Computed values

Compound & Symmetry & Method & Remark & Formation energy referenced to the P$\bar{4}$m2 phases of In$_{2}$SbBi and Al$_{2}$SbBi [meV/atom] \\
\hline
Al3InSb2Bi2 & Fmm2 & SCAN0 & doubtful: it includes the strain energy of another functional's geometry & 7.407 \\